Computed values

[MACE-MPA-0 (machine-learned potential)] InGa2AlO6 (space group R3), +1% biaxial strain in the (0001) plane, other dimensions held: energy relative to the unstrained cell = 3.136 meV/atom, mean in-plane stress, positive in tension = 4.670 GPa
[GGA-PBEsol] In3Ga3PAs5 (space group Pmm2), +0.75% [001] uniaxial strain: energy relative to the unstrained cell = 0.263 meV/atom, uniaxial stress, positive in tension = 0.478 GPa
[GFN1-xTB (tight binding)] ordered Ga0.875Al0.125P0.375As0.625 (space group Cm), +1.5% [001] uniaxial strain: energy relative to the unstrained cell = 1.400 meV/atom, uniaxial stress, positive in tension = 1.296 GPa
[PET-OMat-S (machine-learned potential)] CdZn5O6 (space group P3m1), -1.5% (0001) biaxial strain: energy relative to the unstrained cell = 3.575 meV/atom, mean in-plane stress, positive in tension = -2.904 GPa
[MACE-MPA-0 (machine-learned potential)] K3Sb2Cl9 (space group P321), (0001) plane strained biaxially by +3%, remaining dimensions unchanged: energy relative to the unstrained cell = 3.707 meV/atom, mean in-plane stress, positive in tension = 0.539 GPa
[PET-MAD-S 1.6+D3(BJ) (machine-learned potential)] ordered W0.5Mo0.5SSe, 2D form, +3.2% uniaxial strain along the shortest lattice vector: energy relative to the unstrained cell = 11.45 meV/atom, uniaxial stress, positive in tension = 3.651 N/m
[SevenNet-l3i5 (machine-learned potential)] CaCoO2 (space group P4/mmm), +1.6% [100] uniaxial strain, lateral dimensions fixed: energy relative to the unstrained cell = 1.415 meV/atom, uniaxial stress, positive in tension = 2.294 GPa
[PET-OMat-S (machine-learned potential)] HfZrCN (space group P3m1), +2.4% uniaxial strain along [1-100], other dimensions held: energy relative to the unstrained cell = 9.594 meV/atom, uniaxial stress, positive in tension = 10.01 GPa
[GGA-PBE] Cu4SnSiO8 (space group P2/m), +3% biaxial strain in the (001) plane, other dimensions held: energy relative to the unstrained cell = 14.30 meV/atom, mean in-plane stress, positive in tension = 7.252 GPa
[r²SCAN] Pb3CdTe4 (space group Imma), -0.8% (100) biaxial strain: energy relative to the unstrained cell = 1.775 meV/atom, mean in-plane stress, positive in tension = -1.009 GPa
[rigid-ion Morse (force field)] Ba2TiSnO6 (space group P4/mmm), (001) plane strained biaxially by +2%, remaining dimensions unchanged: energy relative to the unstrained cell = 11.12 meV/atom, mean in-plane stress, positive in tension = 6.278 GPa
[SevenNet-l3i5 (machine-learned potential)] Mg3CdZn2O6 (space group P3m1), -2% (0001) biaxial strain: energy relative to the unstrained cell = 5.743 meV/atom, mean in-plane stress, positive in tension = -3.624 GPa
[BLYP+D3(BJ)] ordered GaSe0.75S0.25 (space group R3m), +1.6% (0001) biaxial strain: energy relative to the unstrained cell = 4.375 meV/atom, mean in-plane stress, positive in tension = 1.673 GPa
[GGA-PBE] HfTiO4 (space group I-4m2), +0.75% shear strain between [110] and [001] (remark: doubtful: the cells may differ in a second way, such as a distortion that only some of them made, so their differences needn't come from the stated change): energy relative to the unstrained cell = -1.611 meV/atom, shear stress = 0.522 GPa
[GGA-PBE] ordered HgSe0.4Te0.6 (space group C2), +1.5% (001) biaxial strain: energy relative to the unstrained cell = 2.115 meV/atom, mean in-plane stress, positive in tension = 0.669 GPa
[GGA-PBE] Ba2ScTaO6 (space group P4/mmm), -2.4% (001) biaxial strain: energy relative to the unstrained cell = 19.21 meV/atom, mean in-plane stress, positive in tension = -9.148 GPa
[GFN1-xTB (tight binding)] ordered Sn0.5Si2Ge1.5C (space group Cm), -2% [001] uniaxial strain: energy relative to the unstrained cell = 4.004 meV/atom, uniaxial stress, positive in tension = -3.476 GPa
[PET-OMat-S (machine-learned potential)] ordered Ga0.8Al0.2P0.8As0.2 (space group Imm2), +0.8% (001) biaxial strain: energy relative to the unstrained cell = 1.038 meV/atom, mean in-plane stress, positive in tension = 0.958 GPa
[PET-OMAD-S (machine-learned potential)] Cd3TeS2 (space group Cmc2_1), +2.4% [100] uniaxial strain: energy relative to the unstrained cell = 2.171 meV/atom, uniaxial stress, positive in tension = 1.044 GPa
[GGA-PBE] ordered HgSe0.25Te0.75 (space group R3m), +1% [0001] uniaxial strain, lateral dimensions fixed: energy relative to the unstrained cell = 0.670 meV/atom, uniaxial stress, positive in tension = 0.622 GPa
[GGA-PBEsol] AgTaO3 (space group R-3c), +3% uniaxial strain along [1-100]: energy relative to the unstrained cell = 0.075 meV/atom, uniaxial stress, positive in tension = 0.602 GPa
[GGA-PBEsol] antifluorite lithium telluride, -4.5% [001] uniaxial strain, lateral dimensions fixed: energy relative to the unstrained cell = 7.029 meV/atom, uniaxial stress, positive in tension = -2.298 GPa
[GGA-PBE] ordered Cd0.5Zn0.5Se0.5Te0.5 (space group R3m), +2.4% (10-10) biaxial strain: energy relative to the unstrained cell = 7.205 meV/atom, mean in-plane stress, positive in tension = 1.615 GPa
[GGA-PBEsol] Ta2NbN3 (space group P-6), (10-10) plane strained biaxially by +1%, remaining dimensions unchanged: energy relative to the unstrained cell = 5.062 meV/atom, mean in-plane stress, positive in tension = 7.359 GPa